First-principles data

MgPdTe4 [P21/c]; DFT (PBE) (remark: doubtful: it includes the strain energy of another functional's geometry); enthalpy of formation -0.34 eV/atom
Ga<sub>4</sub>Al<sub>3</sub>As<sub>7</sub> [R3m]; DFT-LDA; enthalpy of formation -0.40 eV/atom
Cd4ZnSe5 [I-4m2]; rSCAN; enthalpy of formation -0.75 eV/atom
zinc germanium dinitride [P3m1]; RPBE; enthalpy of formation 0.14 eV/atom
Cd2BiCl [R3m]; DFT (PBEsol); enthalpy of formation -0.19 eV/atom
AgPd<sub>2</sub>AuSb<sub>2</sub> [P3m1]; MS2 (remark: doubtful: it includes the strain energy of another functional's geometry); enthalpy of formation -0.17 eV/atom
Au<sub>2</sub>Cu<sub>2</sub>In<sub>3</sub>Sn [Pmm2]; DFT (PBE); enthalpy of formation -0.09 eV/atom
Li<sub>2</sub>CdSb [Fm-3m]; PET-MAD-S 1.6 (machine-learned potential); enthalpy of formation -0.44 eV/atom
In<sub>4</sub>GaN<sub>2</sub>As<sub>3</sub> [R3m]; DFT (PBE); enthalpy of formation 0.04 eV/atom
CoFe [Pmm2]; rSCAN; enthalpy of formation -0.12 eV/atom
MgCdTe<sub>2</sub> [I-42d]; r2SCAN+rVV10 (remark: doubtful: it includes the strain energy of another functional's geometry); enthalpy of formation -0.77 eV/atom
Ta<sub>4</sub>WN<sub>5</sub> [P-6m2]; DFT (PBEsol); enthalpy of formation -1.14 eV/atom
TaCrCN [P3m1]; DFT (PBEsol); enthalpy of formation -0.47 eV/atom
RuPd2Co3Si3 [Amm2]; DFT (PBEsol); enthalpy of formation -0.49 eV/atom
Sn2ZrTiO6 [P4mm]; WC (remark: doubtful: it includes the strain energy of another functional's geometry); enthalpy of formation -2.41 eV/atom
Pt<sub>2</sub>Co<sub>2</sub>SiTi<sub>3</sub> [Pm]; r2SCAN+rVV10 (remark: doubtful: it includes the strain energy of another functional's geometry); enthalpy of formation -0.61 eV/atom
Fe<sub>2</sub>CoNiB<sub>4</sub> [Pm]; MACE-MPA-0 (machine-learned potential); enthalpy of formation -0.33 eV/atom
antiperovskite Sr<sub>3</sub>SnO [Pm-3m]; rSCAN (remark: doubtful: it includes the strain energy of another functional's geometry); enthalpy of formation -1.70 eV/atom
PbSrRu2O6 [Imm2]; r2SCAN meta-GGA (remark: doubtful: it includes the strain energy of another functional's geometry); enthalpy of formation -1.64 eV/atom
SrCaTiSnO<sub>6</sub> [I-4]; DFT (PBEsol) (remark: doubtful: it includes the strain energy of another functional's geometry); enthalpy of formation -2.75 eV/atom
LiOsSn2O6 [Fm-3m]; DFT (PBEsol); enthalpy of formation -1.21 eV/atom
zirconium titanate [P-4m2]; SevenNet-0 (machine-learned potential); enthalpy of formation -3.09 eV/atom; vs measured: ZrTiO4 (Pbcn): formation enthalpy -2024.1 kJ/mol (298 K)
SnSrHf<sub>2</sub>O<sub>6</sub> [P4/mmm]; DFT (PBEsol); enthalpy of formation -3.00 eV/atom
PtLiSi [F-43m]; DFT (PBEsol); enthalpy of formation -0.54 eV/atom
Cd<sub>2</sub>SeTe [P-4m2]; DFT (PBE); enthalpy of formation -0.50 eV/atom
LaFePtSn<sub>2</sub> [I-4m2]; RPBE; enthalpy of formation -0.47 eV/atom
Ca<sub>2</sub>ScNbO<sub>6</sub> [Pmm2]; DFT (PBE); enthalpy of formation -3.01 eV/atom
CuIn<sub>2</sub>GeO<sub>6</sub> [P-6m2]; rSCAN (remark: doubtful: it includes the strain energy of another functional's geometry); enthalpy of formation -1.48 eV/atom
RhNiAl2 [C2/m]; DFT (PBE) (remark: doubtful: it includes the strain energy of another functional's geometry); enthalpy of formation -0.56 eV/atom
Ag<sub>3</sub>Hg<sub>3</sub>Sn<sub>2</sub> [Pmm2]; r2SCAN+rVV10 (remark: doubtful: it includes the strain energy of another functional's geometry); enthalpy of formation 0.11 eV/atom
AgNaO [P4/nmm]; MACE-MPA-0 (machine-learned potential); enthalpy of formation -0.63 eV/atom
Cd<sub>3</sub>ZnSe<sub>4</sub> [Cmmm]; LAK (remark: doubtful: it includes the strain energy of another functional's geometry); enthalpy of formation -0.58 eV/atom